fluorite PtAl2(110) roughened by 0.5 monolayer of its own atoms on random lattice sites (mean of 2 samples, 148 Å² surface cell) was studied in r2SCAN (remark: not checked against measurements), where its fraction of reflected electrons with conserved in-plane wavevector equals 0.37 and its fraction of electrons reflected into a different band equals 0.48.